Calculated properties

- HfBe5 (P6/mmm): DFT-r2SCAN modulus of rigidity 124 GPa, E 285 GPa
- cesium telluride (Cs<sub>2</sub>Te<sub>2</sub>) (Pbam): r2SCAN+rVV10 modulus of rigidity 10 GPa, E 25 GPa
- LiNbO3-type SnMnO<sub>3</sub>: r2SCAN+U modulus of rigidity 81 GPa, E 212 GPa
- FeCo<sub>5</sub>Ga<sub>2</sub> intermetallic (P4/mmm): DFT-r2SCAN modulus of rigidity 97 GPa, E 248 GPa
- strontium calcium nitride (SrCa<sub>2</sub>N<sub>2</sub>) (P-3m1): r2SCAN+rVV10 modulus of rigidity 34 GPa, E 87 GPa
- AlSbO<sub>4</sub> (I-4): DFT-r2SCAN modulus of rigidity 13 GPa, E 30 GPa
- Bi<sub>2</sub>SeO<sub>10</sub>Te<sub>2</sub> (C2/c): DFT-r2SCAN modulus of rigidity 22 GPa, E 54 GPa
- DyVO3 (Pnma): r2SCAN+U modulus of rigidity 95 GPa, E 246 GPa
- palladium indium silicide (Pd<sub>4</sub>InSi) (Pnma): DFT-r2SCAN modulus of rigidity 37 GPa, E 103 GPa
- Ni<sub>15</sub>Cu<sub>4</sub>Ga intermetallic (P4/mmm): DFT-r2SCAN modulus of rigidity 86 GPa, E 227 GPa
- Bi6TeO12 (R-3): DFT-r2SCAN modulus of rigidity 26 GPa, E 69 GPa
- CrB-type NiHf: DFT-r2SCAN modulus of rigidity 35 GPa, E 98 GPa
- Mn<sub>2</sub>YGeSi (I4mm): DFT-r2SCAN modulus of rigidity 60 GPa, E 147 GPa
- titanium molybdenum nitride (TiMoN<sub>2</sub>) (P6<sub>3</sub>/mmc): DFT-r2SCAN modulus of rigidity 138 GPa, E 363 GPa
- ZnSrAsF (P4/nmm): DFT-r2SCAN modulus of rigidity 34 GPa, E 87 GPa
- Mn<sub>4</sub>Fe<sub>2</sub>Ga<sub>3</sub> intermetallic (P-3m1): DFT-r2SCAN modulus of rigidity 45 GPa, E 118 GPa
- Ta<sub>3</sub>Mn<sub>7</sub>FeAl intermetallic (P3m1): DFT-r2SCAN modulus of rigidity 100 GPa, E 241 GPa
- Sc<sub>5</sub>As<sub>4</sub>Te (Immm): DFT-r2SCAN modulus of rigidity 59 GPa, E 143 GPa
- Fe<sub>3</sub>Ru intermetallic (P-6m2), no spin: DFT-r2SCAN modulus of rigidity 188 GPa, E 471 GPa
- orthorhombic Cs<sub>2</sub>SO<sub>4</sub>: DFT-r2SCAN modulus of rigidity 13 GPa, E 33 GPa
- magnesium vanadium oxide (Mg<sub>2</sub>V<sub>2</sub>O<sub>7</sub>) (C2/m): DFT-r2SCAN modulus of rigidity 45.1 GPa, E 119 GPa
- zirconium vanadium phosphide (ZrV<sub>6</sub>P<sub>4</sub>) (P-6m2): DFT-r2SCAN modulus of rigidity 90 GPa, E 232 GPa
- barium tin sulfide (BaSn<sub>3</sub>S<sub>4</sub>) (Pm): r2SCAN+rVV10 modulus of rigidity 23 GPa, E 57 GPa
- calcium vanadium oxide (Ca<sub>6</sub>VO<sub>8</sub>) (Fm-3m): DFT-r2SCAN modulus of rigidity 76.8 GPa, E 189 GPa